Calculated properties

compound  space group  method  remark  structural energy difference relative to the P21/c form [meV per atom]
NNbO  C2/m, No. 12  LDA  doubtful: it includes the strain energy of another functional's geometry  118.6
rutile hafnium(IV) oxide  -  revPBE  doubtful: it includes the strain energy of another functional's geometry  7.90
bismuth sesquioxide  P-4b2, No. 117  MACE-MPA-0 (machine-learned potential)  -  217.5
cubic double perovskite CaO₆Sr₂W  -  PBEsol  -  76.62